* wurtzite-phase AlN(0001) capacitor with IrO₂-terminated SrIrO₃(001) top and bottom electrodes shorted together, 8 cation planes thick, cubic perovskite SrIrO3 strained to fit the film, single domain: PBEsol on r2SCAN+rVV10 geometries (remark: not checked against measurements; an electrode reconstructed; an interface reacted) out-of-plane internal field E_int in the film (positive if parallel to the polarization) -2.6 MV/cm
* (111)-oriented polar orthorhombic Hf₀.₅Zr₀.₅O₂ (space group Pca2_1) between short-circuited (0001)-oriented ruthenium electrodes, 6 cation planes thick, ordered alloy, hcp Ru strained to fit the film, abrupt single-domain model, polarization counted from cubic fluorite, with Nb in place of all the outermost cations and 1/2 O added for each outermost cation at its top interface, polarized toward the top interface: LDA on r2SCAN+rVV10 geometries (remark: not checked against measurements; the film became distorted at an interface) out-of-plane internal field E_int in the film (positive if parallel to the polarization) -0.8 MV/cm
* a shorted capacitor of monoclinic (P21/c) ZrO2 (001) between Mo(110) electrodes, 8 cation planes thick, clamped to the polar phase's lattice, twofold axis a along the polar phase's long axis, bcc Mo strained to fit the film, abrupt single-domain model: RPBE on r2SCAN+rVV10 geometries (remark: not checked against measurements) magnitude of the out-of-plane electric field in the film 0.2 MV/cm
* polar o-phase (Pca21) ZrO₂ (111) layer between two grounded Si-terminated CoSi₂ (111) contacts, 6-cation-layer film, CaF2-type CoSi₂ electrodes strained to the film's lattice, monodomain, sharp interfaces, polarization referenced to the cubic fluorite phase: r2SCAN+rVV10 (remark: not checked against measurements) out-of-plane internal field E_int in the film (positive if parallel to the polarization) 0.5 MV/cm
* wurtzite Al₀.₆₇Sc₀.₃₃N(0001) film sandwiched between two Mo(110) electrodes under short-circuit boundary conditions, 8 cation layers thick, ordered alloy with zigzag minority-cation chains, bcc Mo strained to match the film, abrupt interfaces, single domain: RPBE on r2SCAN+rVV10 geometries (remark: not checked against measurements) out-of-plane internal field E_int in the film (positive if parallel to the polarization) 2.0 MV/cm
* wurtzite Al₀.₆₇Sc₀.₃₃N(0001) film sandwiched between Ti-terminated TiN(111) electrodes under short-circuit conditions, 8 cation planes thick, ordered alloy with zigzag chains of the rarer cation, rock-salt TiN strained to fit the film, single domain, with 1/3 N added for each outermost cation at its top interface, polarized away from the top interface: RPBE on r2SCAN+rVV10 geometries (remark: not checked against measurements; the electrode is strained by up to 5.6%; an interface reacted; carriers spilled into the film in r2SCAN+rVV10, so barriers and fields reflect a pinned band edge, not the interface) out-of-plane internal field E_int in the film (positive if parallel to the polarization) 11.6 MV/cm
* shorted metal-ferroelectric-metal structure of Pca2_1 ZrO₂(001) with W-terminated WN(0001) as top and bottom electrodes, single-domain film of 8 cation layers, sharp interfaces, WN (NiAs structure) strained to the film lattice, P relative to cubic fluorite: PBEsol on r2SCAN+rVV10 geometries (remark: not checked against measurements; the electrode is strained by up to 6.8%) out-of-plane internal field E_int in the film (positive if parallel to the polarization) -0.2 MV/cm
* SrVO₃(001)/Pca2_1-Hf₀.₅Zr₀.₅O₂(001)/SrVO₃(001) heterostructure in short circuit with VO₂ electrode termination at both interfaces, 8 cation planes thick, ordered alloy, cubic perovskite SrVO3 strained to fit the film, abrupt single-domain model, polarization counted from cubic fluorite: RPBE on r2SCAN+rVV10 geometries (remark: not checked against measurements; the electrode is strained by up to 6.8%; an electrode reconstructed; sensitive to spin) out-of-plane internal field E_int in the film (positive if parallel to the polarization) 0.4 MV/cm
* tetragonal P4mm KNbO₃(001) slab between two Rh-terminated RhAl(001) contacts held at the same potential, ferroelectric thickness 17 cation layers, KO terminal planes, CsCl-structure RhAl contacts strained to match the film, ideally abrupt interfaces, one domain: PBEsol on r2SCAN+rVV10 geometries (remark: not checked against measurements; the electrode is strained by up to 5.6%; carriers spilled into the film in r2SCAN+rVV10, so barriers and fields reflect a pinned band edge, not the interface) out-of-plane internal field E_int in the film (positive if parallel to the polarization) -2.5 MV/cm
* P4mm KNbO₃(001) slab between two SrO-terminated SrNbO₃(001) electrodes held at the same potential, NbO₂-terminated film of 17 cation planes, cubic perovskite SrNbO₃ electrodes coherently strained to the film, sharp interfaces, monodomain: r2SCAN+rVV10 (remark: not checked against measurements; sensitive to the k-mesh; carriers spilled into the film in r2SCAN+rVV10, so barriers and fields reflect a pinned band edge, not the interface; rough, as the potential in the film isn't linear) out-of-plane internal field E_int in the film (positive if parallel to the polarization) 0.3 MV/cm
* LaNiO₃(001)/Pca2_1-Hf₀.₅Zr₀.₅O₂(001)/LaNiO₃(001) heterostructure in short circuit with NiO₂ electrode termination at both interfaces, 8 cation planes thick, ordered alloy, cubic perovskite LaNiO3 strained to fit the film, abrupt single-domain model, polarization counted from cubic fluorite: PBEsol on r2SCAN+rVV10 geometries (remark: not checked against measurements; the electrode is strained by up to 6.2%; an electrode reconstructed; a band edge is near the Fermi level in r2SCAN+rVV10, so carriers may spill into the film) out-of-plane internal field E_int in the film (positive if parallel to the polarization) -1.4 MV/cm
* tetragonal (P4mm) PbTiO₃(001) sandwiched between short-circuited Pt(001) electrodes, 17 cation planes thick, ending in PbO, fcc Pt strained to fit the film, single domain, with Ba in place of all the outermost cations at its top interface, polarized toward the top interface: r2SCAN+rVV10 (remark: not checked against measurements; carriers spilled into the film in r2SCAN+rVV10, so barriers and fields reflect a pinned band edge, not the interface) out-of-plane internal field E_int in the film (positive if parallel to the polarization) -3.8 MV/cm
* shorted metal-ferroelectric-metal structure of Pca2_1 Hf₀.₅Zr₀.₅O₂(001) with N-terminated VN(111) as top and bottom electrodes, NaCl-type VN strained onto a cation-ordered film of 8 cation planes, sharp-interface monodomain model, polarization relative to the cubic CaF₂-type structure: r2SCAN+rVV10 (remark: not checked against measurements; an electrode reconstructed; sensitive to spin) out-of-plane internal field E_int in the film (positive if parallel to the polarization) 6.0 MV/cm
* (111)-oriented polar orthorhombic ZrO₂ (space group Pca2_1) between short-circuited (0001)-oriented titanium electrodes, 6 cation planes thick, hcp Ti strained to fit the film, single domain, polarization counted from cubic fluorite: LDA on r2SCAN+rVV10 geometries (remark: not checked against measurements; the electrode is strained by up to 7.4%; an electrode reconstructed; an interface reacted) out-of-plane internal field E_int in the film (positive if parallel to the polarization) 0.5 MV/cm
* a shorted capacitor of polar (Pca21) Hf0.5Zr0.5O2 (001) on Ti-ended TiN(111) and under W(110), 8 cation planes thick, ordered alloy, rock-salt TiN and bcc W strained to fit the film, abrupt single-domain model, polarization counted from cubic fluorite, polarized away from the top interface: PBEsol on r2SCAN+rVV10 geometries (remark: not checked against measurements; the film became distorted at an interface) out-of-plane internal field E_int in the film (positive if parallel to the polarization) -4.1 MV/cm
* wurtzite Al₀.₇₅Sc₀.₂₅N(0001) film sandwiched between Ta-terminated TaC(111) electrodes under short-circuit conditions, monodomain ordered-alloy ferroelectric (zigzag minority-cation chains) 8 cation layers thick, B1 TaC constrained to its in-plane lattice, abrupt interfaces: RPBE on r2SCAN+rVV10 geometries (remark: not checked against measurements) out-of-plane internal field E_int in the film (positive if parallel to the polarization) -4.8 MV/cm